DFT results

Crystal & System & Method & Remark & Result \\
\hline
reaction CH2C(C)CH2* → CH2C(C)CH* + H* on Al-terminated RuAl(100) precovered with 1.9 tmm per nm² & 1.07 nm² cell, tmm: trimethylenemethane & rev-vdW-DF2 & not checked against measurements & reaction energy (each species adsorbed separately) 1.37 eV \\
Si0.5Ge0.5(100)-(2×1), with one Cl on each dimer atom & etch step (*Ge)GeCl3 → *GeCl + GeCl2(g) (GeCl2 leaving; once the site has reacted with 2 Cl2), at a site where one Ge atom starts bonded to Cl at 2.17, Cl at 2.17, Cl at 2.18, Ge at 2.57 Å, 1.22 nm² cell & RPBE//r2SCAN+rVV10 & r2SCAN+rVV10 missed its lab check on desorption; includes the strain of a crowded layer; one random arrangement of the alloy & reaction energy (to the separated products) -1.35 eV; desorption energy of the gaseous product -0.23 eV \\
the reaction CF4* → CF3* + F* on Cu(111) & - & RPBE//rev-vdW-DF2 & not checked against measurements & reaction energy (each species adsorbed separately) 0.73 eV \\
dissociation of adsorbed BF$_{3}$ into adsorbed BF$_{2}$ and F on Rh(111) & - & rev-vdW-DF2 & not checked against measurements & reaction energy (each species adsorbed separately) 0.94 eV \\
CH$_{3}$CH* + O* -> CH$_{3}$C* + OH* on Mo (321) & - & optB88-vdW//rev-vdW-DF2 & not checked against measurements & reaction energy (each species adsorbed separately) 0.00 eV \\
dissociation of adsorbed SiHCl$_{2}$ into adsorbed SiCl$_{2}$ and H on Ni(111) & - & r2SCAN+rVV10//rev-vdW-DF2 & not checked against measurements & reaction energy (each species adsorbed separately) -0.55 eV \\
formation of IrF$_{5}$* and CH$_{3}$C(CH$_{2}$)CH$_{3}$* from Ir(CH$_{3}$C(CH$_{2}$)CH$_{3}$)F$_{5}$* on IrAl(110) terminated by both Al and Ir atoms & - & optB88-vdW//rev-vdW-DF2 & this method puts whole depositions too far uphill & reaction energy (each species adsorbed separately) -0.75 eV \\
the reaction CCHCCHCHO* → CCHCCHCO* + H* on Ru(0001) & - & r2SCAN+rVV10//rev-vdW-DF2 & not checked against measurements & reaction energy (each species adsorbed separately) -0.39 eV \\
SiBr$_{2}$I* → SiBr$_{2}$* + I* on the Si-terminated tetragonal WSi$_{2}$(112) surface & - & optB88-vdW//rev-vdW-DF2 & not checked against measurements & reaction energy (each species adsorbed separately) -0.44 eV \\
amorphous Si$_{3}$N$_{4}$ film surface with NH$_{2}$ and NH site densities of 4.3 and 4.3 nm⁻², respectively & reaction N-H* + Hf(NO3)4 → N-Hf(NO3)3* + HNO3 at a full inhibitor layer of acetic acid (bound by AcOH + NH2* → C2H3O2* + NH3; 4.3 per nm²), 1.16 nm² supercell & r2SCAN+rVV10 & not checked against measurements; its edge-sharing tetrahedra may be unusually reactive; one patch of a glass that a learned potential made; the slab has a lower form & reaction energy (from the separated reactants to the adsorbed products) 0.36 eV; reaction energy (from the separated reactants to the separated products) 0.56 eV \\
dissociation of adsorbed CHCO into adsorbed CHC and O on Ir(111) & - & rev-vdW-DF2 & not checked against measurements & reaction energy (each species adsorbed separately) 0.66 eV \\
amorphous HfO$_{2}$ with 6.7 OH per 100 Å² of surface & reaction Hf(NMe2)4 → HfC8H24N4(H)* (in which the surface's O-H bond parts, with what it took from the surface in brackets; Hf(NMe2)4 = tetrakis(dimethylamido)hafnium) at a full inhibitor layer of butanethiol (bound by BuSH + OH* → C4H9S* + H2O; 3.3 per nm²), less one molecule per cell,, 1.19 nm² supercell & optB88-vdW//r2SCAN+rVV10 & not checked against measurements; one patch of a glass that a learned potential made & reaction energy (from the separated reactants to the adsorbed products) -2.20 eV \\
reaction MoCl$_{5}$* + H* → MoCl$_{4}$* + HCl* on Si-terminated Mo$_{5}$Si$_{3}$(110) & - & optB88-vdW//rev-vdW-DF2 & this method puts whole depositions too far uphill; a bond is so stretched that an adsorbate may be little more than its pieces & reaction energy (each species adsorbed separately) 0.75 eV \\
amorphous Si4O5N2 & reaction Si-O + H2O → Si-OH + H-O of one molecule with one Si-O bond, mean over 3 typical bonds & rev-vdW-DF2 on r2SCAN+rVV10 geometries & the same calculation in r2SCAN+rVV10 missed its lab check on reaction energies; a learned potential made the glass; at some sites the attacked bond doesn't fully break & reaction energy (from the free gas and the empty glass, negative if favourable) 0.95 eV \\
reaction Si2Cl6* → SiCl2SiCl3* + Cl* on Si-terminated CoSi2(111) precovered with 2.0 Co(Cp) per nm² & surface cell area 1.49 nm² & optB88-vdW//rev-vdW-DF2 & not checked against measurements & reaction energy (each species adsorbed separately) -1.56 eV \\
the reaction HCN* → CN* + H* on Al/Rh-terminated RhAl(110) & - & RPBE//rev-vdW-DF2 & not checked against measurements & reaction energy (each species adsorbed separately) -0.27 eV \\
the reaction MoI4* + Si* → MoI3* + SiI* on Si-terminated hexagonal MoSi2(10-11) & - & rev-vdW-DF2 & this method puts whole depositions too far uphill; the surface itself rearranges & reaction energy (each species adsorbed separately) -0.20 eV \\
amorphous SiO$_{2}$ with 4.1 OH per 100 Å² of surface & reaction OH* + aniline → NHPh* + H2O, 1.45 nm² supercell & HSE06-D3(BJ)//r2SCAN+rVV10 & not checked against measurements; one patch of a glass that a learned potential made; the slab has a lower form & reaction energy (from the separated reactants to the separated products) 0.40 eV \\
Ta(NH$_{3}$)F$_{4}$* → Ta(NH$_{2}$)F$_{4}$* + H* on the N-terminated ε-TaN(10$\bar{1}$1) surface & - & RPBE//rev-vdW-DF2 & this method puts whole depositions too far uphill & reaction energy (each species adsorbed separately) -0.96 eV \\
CCCC* dissociation into CCC* and C* on the Si-terminated PtSi(011) surface (lattice parameters b < a < c) & - & r2SCAN+rVV10//rev-vdW-DF2 & not checked against measurements; the surface itself rearranges & reaction energy (each species adsorbed separately) 2.15 eV \\
pristine TiN(100) & reaction RuO4 → RuO4* (between the inhibitors) at a full inhibitor layer of benzotriazole (bound by benzotriazole → C6H4N3* + ½ H2; 5.0 per nm²), less one molecule per cell,, 1.78 nm² supercell & rev-vdW-DF2//r2SCAN+rVV10 & not checked against measurements & reaction energy (from the separated reactants to the adsorbed products) -4.56 eV \\
the reaction AlH2Br* → AlHBr* + H* on Al-terminated Al3Ti(110) & - & r2SCAN+rVV10//rev-vdW-DF2 & this method puts whole depositions too far uphill & reaction energy (each species adsorbed separately) 0.06 eV \\
reaction Ir(CH3C(O)CHC(CH2)O)* → Ir* + CH3C(O)CHC(CH2)O* on Si-terminated IrSi(011) (axes b < a < c) & - & optB88-vdW//rev-vdW-DF2 & this method puts whole depositions too far uphill & reaction energy (each species adsorbed separately) -0.05 eV \\
amorphous Ta3N5 & reaction Ta-N + H2O → Ta-OH + H-N of one molecule with one Ta-N bond, at one 1.91 Å bond picked as typical, with the attacked Ta bonded to 4 N, and the leaving N to 3 Ta at angles of 109° and 133° to the bond & PBE0-D3(BJ) on r2SCAN+rVV10 geometries & the same calculation in r2SCAN+rVV10 missed its lab check on reaction energies; a learned potential made the glass; other bonds change too; the search is unsure in glasses with a metal; the molecule splits at another bond first; the attacked bond doesn't fully break & reaction energy (from the free gas and the empty glass, negative if favourable) -1.29 eV \\
elementary step *NbI → *Nb + *I on the Si-terminated (10$\bar{1}$2) surface of NbSi$_{2}$ & - & rev-vdW-DF2 & this method puts whole depositions too far uphill; the surface itself rearranges & reaction energy (each species adsorbed separately) 0.63 eV \\
clean Si(001)-2x1 & reaction SnCl2(g) → SnCl2* (addition to dangling bonds; the Sn atom bridges the two sites) at the two atoms of one dimer (bare Si and bare Si), 2.36 nm² surface cell & HSE06-D3(BJ)//r2SCAN+rVV10 & not checked against measurements; other bonds change too & reaction energy (from the separated reactants to the product) -2.30 eV \\
wurtzite CoO(0001) with 5.7 bridging OH per nm² (a model of native cobalt oxide) & reaction Ru(tmm)(CO)3 → Ru(tmm)(CO)2* + CO (Ru(tmm)(CO)3 = tricarbonyl(trimethylenemethane)ruthenium), 1.40 nm² supercell & rev-vdW-DF2//r2SCAN+rVV10 & not checked against measurements; this method nearly closes the oxide's gap & reaction energy (from the separated reactants to the adsorbed products) 0.35 eV; reaction energy (from the separated reactants to the separated products) 0.76 eV; desorption energy of the gaseous product 0.41 eV \\
otherwise clean GaN(11$\bar{2}$0) surface & reaction NH2* → NH* + H* (decomposition of an adsorbed fragment; the group's H moves to a surface N atom that is three or more bonds from its site, and its N atom bonds to a surface Ga atom that is two bonds from its site) at two bonded surface atoms (Ga-NH2 and N-H), 1.14 nm² surface cell & r2SCAN+rVV10 & not checked against measurements & reaction energy 1.66 eV; reaction energy (to the product, at the best site found) 1.48 eV \\
Sc$_{2}$O$_{3}$ (amorphous) & reaction Sc-O + H2O → Sc-OH + H-O of one molecule with one Sc-O bond, at one 2.11 Å bond picked for a low transition state and for a low product, with the attacked Sc bonded to 6 O, and the leaving O to 4 Sc at angles of 101°, 104° and 113° to the bond & r2SCAN on r2SCAN+rVV10 geometries & the same calculation in r2SCAN+rVV10 missed its lab check on reaction energies; a learned potential made the glass; other bonds change too; the search is unsure in glasses with a metal; the attacked bond doesn't fully break & reaction energy (from the free gas and the empty glass, negative if favourable) -0.69 eV \\
*CH$_{3}$NH$_{2}$ → *CH$_{3}$NH + *H on the Al/Ni-terminated NiAl(110) facet & - & rev-vdW-DF2 & not checked against measurements & reaction energy (each species adsorbed separately) 0.23 eV \\
*CH$_{2}$NH$_{2}$ → *CHNH$_{2}$ + *H on the Ni/Si-terminated NiSi(111) facet & - & RPBE//rev-vdW-DF2 & not checked against measurements & reaction energy (each species adsorbed separately) -0.04 eV \\
BH$_{3}$* + F* -> BH$_{2}$* + HF* on W (110) & - & RPBE//rev-vdW-DF2 & not checked against measurements & reaction energy (each species adsorbed separately) 1.19 eV \\